Simulation summary

PBE+D3(BJ) run on Cs2ZnSeSO6 in R-3m, R-3m order with 100% unlike pairs finished: ΔE relative to the R3m configuration = 1.114 meV per atom
rigid-ion Morse (force field) run on Mg4Zn3O7 in R-3m, R-3m order with 14% unlike pairs finished: ΔE relative to the R3m configuration = 0.135 meV per atom
PET-OMat-S (machine-learned potential) run on Ga2PAs in F-43m finished: ΔE relative to the R3m configuration = 0.070 meV per atom
PET-OMAD-S (machine-learned potential) run on MoSiC2 in Amm2, Pm order with 67% unlike pairs finished: ΔE relative to the R3m configuration = 100.6 meV per atom
PBEsol run on Zn2SSe in F-43m (remark: doubtful: it includes the strain energy of another functional's geometry) finished: ΔE relative to the R3m configuration = 0.064 meV per atom
PET-MAD-S 1.6 (machine-learned potential) run on InGaN2 in Ima2 finished: ΔE relative to the R3m configuration = -15.77 meV per atom
r2SCAN run on GaB3SbAs3 in Ima2 (remark: doubtful: it includes the strain energy of another functional's geometry) finished: ΔE relative to the R3m configuration = 9.122 meV per atom
PET-OMat-S (machine-learned potential) run on Al2NP in R3m, Pm order with 50% unlike pairs finished: ΔE relative to the R3m configuration = -0.530 meV per atom
PBEsol run on Al2PSb in Ima2 finished: ΔE relative to the R3m configuration = -7.334 meV per atom
PBE run on SbAs in P21/m (remark: doubtful: it includes the strain energy of another functional's geometry) finished: ΔE relative to the R3m configuration = 61.91 meV per atom
GFN1-xTB (tight binding) run on GaAlP2 in Ima2 finished: ΔE relative to the R3m configuration = -1.918 meV per atom
WC run on PbSnSTe in P21/m (remark: doubtful: it includes the strain energy of another functional's geometry) finished: ΔE relative to the R3m configuration = -0.482 meV per atom
PBEsol run on GaAlAs2 in F-43m finished: ΔE relative to the R3m configuration = 0.009 meV per atom
PET-OMAD-S (machine-learned potential) run on YAlN2 in Cm, Pm order with 50% unlike pairs finished: ΔE relative to the R3m configuration = -0.732 meV per atom
PBE+rVV10L run on In2PAs in F-43m (remark: doubtful: it includes the strain energy of another functional's geometry) finished: ΔE relative to the R3m configuration = -0.024 meV per atom
PBE0 run on Cs2CdSeSO6 in R-3m, R-3m order with 100% unlike pairs (remark: doubtful: it includes the strain energy of another functional's geometry) finished: ΔE relative to the R3m configuration = 2.219 meV per atom